DFT (r2SCAN) run on ZrRuSn (P4/nmm) finished: states at Fermi level with spin-orbit coupling = 0.28 per eV per atom
r2SCAN+rVV10 run on CsYZnSe₃ (Cmcm) finished: mean Bader basin volume (Cs) = 37.4 Å³, mean Bader basin volume (Y) = 14.9 Å³, mean Bader basin volume (Zn) = 14.3 Å³, mean Bader basin volume (Se) = 37.0 Å³
DFT (r2SCAN) run on ScAsSe (I4/mmm) finished: elastic constant (C11) = 175 GPa, elastic constant (C12) = 71.2 GPa, elastic constant (C13) = 42.7 GPa, elastic constant (C33) = 154 GPa, elastic constant (C44) = 38.2 GPa, elastic constant (C66) = 87.7 GPa
r2SCAN shifted to the HSE06 gap run on Tl₂AgZnF₆ (I4/mmm) finished: refractive index at long wavelengths = 1.96, electronic permittivity = 3.85, refractive index at 589 nm = 2.20, birefringence at long wavelengths = 0.250, birefringence at 589 nm = 0.479, onset of direct absorption at 1 per μm = 2.31 eV
DFT (r2SCAN) run on Sr₄Ca₄Mg (I4/mmm) finished: mean Bader charge (Sr) = 0.87 e, mean Bader charge (Ca) = -0.32 e, mean Bader charge (Mg) = -2.18 e
DFT (r2SCAN) run on BaSrNi₂As₄ (Amm2) finished: mean Bader charge (Ba) = 1.26 e, mean Bader charge (Sr) = 1.42 e, mean Bader charge (Ni) = -0.03 e, mean Bader charge (As) = -0.66 e
DFT (r2SCAN) run on MgTiNiIr (F4̄3m) finished: sizes of spin moments (with spin-orbit coupling, Ni) = 0.45 μB, net spin moment (with spin-orbit coupling) = 0.57 μB per formula unit
DFT (r2SCAN) run on PrRuO3 (Pnma) finished: Neel temperature without 4f moments = 72 K, mean field temperature without 4f moments = 139 K, Curie Weiss temperature without 4f moments = 22 K, magnon bandwidth = 114 meV, fastest magnon speed = 18 km/s, slowest magnon speed = 9.0 km/s